DFT results

Task: estimate the r²SCAN+rVV10 result for a free-standing (-111) film of 5 cation layers cut from monoclinic (P21/c) ZrO2 (1×2 cell, bare) (remark: not checked against measurements).
Answer: cation layer 1–2 spacing (surface layer = 1, avg. of both sides) 3.177 Å and cation layer 2–3 spacing (surface layer = 1, avg. of both sides) 3.167 Å

Q: What does r²SCAN+rVV10 give for an unsupported 4-cation-layer (001) slab cleaved from ferroelectric o-HfO₂ (Pca21) (polar axis along c, clean surfaces, labeled by the as-cut polarization) (remark: not checked against measurements; the film left that phase as it relaxed, and what it became depends on the search)?
A: The cation sublattice layer spacing L1–L2 (L1 at the positive face of the polarization P) is 2.739 Å, the cation sublattice layer spacing L2–L3 (L1 at the positive face of the polarization P) is 2.786 Å and the cation sublattice layer spacing L3–L4 (L1 at the positive face of the polarization P) is 2.739 Å.

Q: What does r²SCAN+rVV10 give for an unsupported 6-cation-layer (001) slab cleaved from ferroelectric o-Hf₀.₅Zr₀.₅O₂ (Pca21) (after uptake of 2 HCl on each of the two surfaces of a 26 Å² cell, polar axis [001], Hf and Zr occupying alternate planes, face polarity assigned from the original cut) (remark: not checked against measurements; the film left that phase as it relaxed, and what it became depends on the search)?
A: The cation sublattice layer spacing L1–L2 (L1 at the positive face of the polarization P) is 2.320 Å, the cation sublattice layer spacing L2–L3 (L1 at the positive face of the polarization P) is 2.705 Å, the cation sublattice layer spacing L3–L4 (L1 at the positive face of the polarization P) is 2.343 Å, the cation sublattice layer spacing L4–L5 (L1 at the positive face of the polarization P) is 2.705 Å and the cation sublattice layer spacing L5–L6 (L1 at the positive face of the polarization P) is 2.320 Å.

Q: What does r²SCAN+rVV10 give for a freestanding (0001)-oriented film of wurtzite GaN (P63mc, 2 cation layers thick) (bare, faces named by its polarization as cut) (remark: not checked against measurements; the film left that phase as it relaxed, and what it became depends on the search)?
A: The cation sublattice layer spacing L1–L2 (L1 at the positive face of the polarization P) is 2.382 Å.